DFT-PBEsol gives La4PdAg3 (space group P4/mmm) (remark: without LO-TO splitting) an ω_max(Γ) of 108 cm⁻¹. DFT-PBEsol gives Ta3In (space group Pm-3n) (P = 6 GPa) (remark: without LO-TO splitting) an ω_max(Γ) of 221 cm⁻¹. DFT (r2SCAN) predicts that Cu2CdGeSeTe3 (space group Cm) (remark: without LO-TO splitting) has an ω_max(Γ) of 234 cm⁻¹. DFT (r2SCAN) predicts that ε-Ag3Sn (space group Pmmn) (-1% biaxial strain in the (001) plane) (remark: without LO-TO splitting) has an ω_max(Γ) of 159 cm⁻¹. DFT-PBEsol gives BaPtAu4 (space group Cmmm) (P = 2 GPa) (remark: without LO-TO splitting) an ω_max(Γ) of 187 cm⁻¹. hybrid DFT (HSE06) predicts that Nb4CuSn (space group I422) (in the Nb4CuGa lattice) (remark: without LO-TO splitting) has an ω_max(Γ) of 336 cm⁻¹. PET-MAD-S 1.6+D3(BJ) (machine-learned potential) predicts that AsSeCl (space group P6_3mc) (remark: without LO-TO splitting) has an ω_max(Γ) of 293 cm⁻¹. hybrid DFT (HSE06) predicts that Co2NiAl3 (space group P4/mmm) (remark: without LO-TO splitting) has an ω_max(Γ) of 416 cm⁻¹.